First-principles data

compound, symmetry, functional, ΔHf [eV per atom]
Mg₂Pb₄S₅Se, P3m1, DFT-PBE, -0.68